* diamond cubic silicon in Fd$\bar{3}$m, vacancy neighboring a F interstitial defect, charge state -1, S = 1, approximately C_3v symmetry: DD-PBE0 on HSE06 geometries net spin magnetization summed over all F sites 0.06 electrons, net spin magnetization summed over all Si sites 1.94 electrons
* α-quartz silica in P3$_{2}$21, Sn-for-Si substitution neighboring a F interstitial defect, 0 charge state, S = 1/2, symmetry close to C1: PBEsol on HSE06 geometries (remark: HSE06, which gave the structure, may spread the hole too far) net spin magnetization summed over all F sites 0.29 electrons, net spin magnetization summed over all O sites 0.71 electrons, net spin magnetization summed over all Si sites 0.00 electrons, net spin magnetization summed over all Sn sites -0.01 electrons
* wurtzite gallium nitride, O-for-N substitution neighboring a F interstitial defect, +1 charge state, S = 1/2, symmetry close to C1: r²SCAN on HSE06 geometries (remark: this charge is never the stable one) net spin magnetization summed over all F sites 0.06 electrons, net spin magnetization summed over all Ga sites -0.01 electrons, net spin magnetization summed over all N sites 0.95 electrons, net spin magnetization summed over all O sites 0.00 electrons
* IGZO (InGaZnO$_{4}$) in P2/m, F-for-O substitution neighboring a N-for-O substitution, Ga and Zn ordered in rows, charge +1, spin 1/2, on the O site with 2 Ga and 2 Zn at a mean 2.03 Å and the O site with 3 In and 1 Zn at a mean 2.12 Å, about Cs symmetry: HSE06 net spin magnetization summed over all F sites 0.01 electrons, net spin magnetization summed over all Ga sites -0.01 electrons, net spin magnetization summed over all In sites 0.00 electrons, net spin magnetization summed over all N sites 0.86 electrons, net spin magnetization summed over all O sites 0.13 electrons, net spin magnetization summed over all Zn sites 0.02 electrons
* baddeleyite-type hafnium oxide, F-for-O substitution neighboring a N-for-O substitution, S = 1/2 center of charge +1 and roughly C1 symmetry, on one O site coordinated by 3 Hf at 2.08 Å on average and another by 3 Hf at 2.08 Å on average: HSE06 (remark: this charge is never the stable one) net spin magnetization summed over all F sites 0.01 electrons, net spin magnetization summed over all Hf sites 0.00 electrons, net spin magnetization summed over all N sites 0.85 electrons, net spin magnetization summed over all O sites 0.14 electrons